A B antisite on the N site paired with a N antisite on the B site in h-BN (P6₃/mmc, No. 194) (at the measured lattice, charge +1, spin 1/2, about Cs symmetry, nucleus: N with 1 N at 1.34 Å and 2 B at 1.38 to 1.55 Å, part of the defect, 1.34 Å from the atom with the most spin) was studied in HSE06, where its smallest-magnitude principal value of the ¹⁴N hyperfine tensor equals -6.38 MHz, its ¹⁴N A-tensor eigenvalue of intermediate magnitude equals -6.53 MHz, its principal ¹⁴N hyperfine coupling constant of largest magnitude equals 46.7 MHz and its core-polarization correction to the ¹⁴N Fermi-contact hyperfine coupling equals -17.1 MHz.

Within HSE06, B substituting for Al paired with a vacancy on the N sublattice in AlN (charge 0, spin 1/2, about Cs symmetry, nucleus: N with 1 B at 1.60 Å and 3 Al at 1.90 to 1.94 Å, 1.6 Å from the atom with the most spin) is found to have a smallest-magnitude principal value of the ¹⁴N hyperfine tensor of 12.3 MHz, a ¹⁴N A-tensor eigenvalue of intermediate magnitude of 12.4 MHz, a principal ¹⁴N hyperfine coupling constant of largest magnitude of 17.7 MHz and a core-polarization correction to the ¹⁴N Fermi-contact hyperfine coupling of -0.92 MHz.